| Crystal | Space group | Case | Functional | WF [eV] | observed |
|---|---|---|---|---|---|
| Ca2Pt2Ge(111) | C2/c | - | r2SCAN | 2.6 | - |
| ScNiSi3(100) | Cmmm | spin-unpolarized | r2SCAN | 4.6 | - |
| WIr2(103) | Pnma | - | r2SCAN | 5.0 | - |
| HfNb6Mo2(223) | C2/m | - | r2SCAN | 3.8 | - |
| LaPd2Sb2(112) | P4/nmm | - | r2SCAN | 4.1 | - |
| Zr2Mo2C3(201) | C2/m | - | r2SCAN | 3.8 | - |
| Ru4Ir5(211) | I4/mmm | - | r2SCAN | 4.8 | - |
| GdNi3 | R-3m | (0001) surface | r2SCAN | 3.0 | - |
| Mn4Co5Ga | P4/mmm | (102) surface | r2SCAN | 4.1 | - |
| ScPd2B(11-24) | P6222 | - | r2SCAN | 4.1 | - |
| Mg2Rh3Si(100) | Cmmm | - | r2SCAN | 4.3 | - |
| tetragonal Fe2B | I4/mcm | (103) surface | r2SCAN | 4.4 | Fe2B (I4/mcm): work function = 3.3 eV |
| TcAl(101) | P4/mmm | - | r2SCAN | 4.4 | - |
| Ti2CoNi | P4/mmm | (102) surface | r2SCAN | 4.1 | - |
| MgNi4As2 | P42/mnm | (101) surface, no spin | r2SCAN | 4.3 | - |
| Zr2Ga(111) | I4/mcm | - | r2SCAN | 3.8 | - |
| YHfN2(10-17) | R-3m | - | r2SCAN | 2.6 | - |
| Mo2FeB2(301) | P4/mbm | - | r2SCAN | 4.6 | - |
| Nb8Mn(332) | I4/mmm | - | r2SCAN | 3.8 | - |
| Ti4VGe3(101) | I4/mcm | - | r2SCAN | 3.9 | - |
| MoGa2(131) | Cmcm | - | r2SCAN+rVV10 | 4.5 | - |
| Eu2ZnGe3(11-28) | P63/mmc | - | r2SCAN | 3.5 | - |
| Ti2TaSn | Fm-3m | (331) surface | r2SCAN | 4.1 | - |
| Fe3GaAl2(001) | Pmmm | - | r2SCAN | 4.4 | - |
| antiperovskite Fe3NiN(110) | - | - | r2SCAN | 3.7 | - |
| ErTiSi | P4/nmm | (001) surface | r2SCAN | 2.8 | - |
| NbAu(110) | P4/nmm | - | r2SCAN | 4.7 | - |
| full-Heusler Co2MnSn(311) | - | - | r2SCAN | 4.2 | - |
| Zr3S(021) | Cmcm | - | r2SCAN | 3.7 | - |
| Sm3Mg2Al(10-12) | P-3m1 | - | r2SCAN | 3.6 | - |
| LaRhHg(10-11) | P-62m | - | r2SCAN | 3.1 | - |
| Co3Ga2 | P4/mmm | (105) surface | r2SCAN | 4.7 | - |